Calculated properties

Task: estimate the r2SCAN meta-GGA result for Mg on Hf's site next to Si on Hf's site in HfZrO4 (Pc) (polar orthorhombic phase, Hf and Zr in alternate (001) planes, charge -2, C1 symmetry).
Answer: interatomic distance d_Si–O from the defect Si, averaged over 3 adjacent O atoms 1.632 Å and total spin magnetic moment 0 Bohr magnetons

Q: What does HSE06 at r2SCAN's lattice give for Mg on Hf's site next to Si on Hf's site in HfO2 (Pca21) (charge -3, C1 symmetry)?
A: The interatomic distance d_Si–O from the defect Si, averaged over 3 adjacent O atoms is 1.674 Å.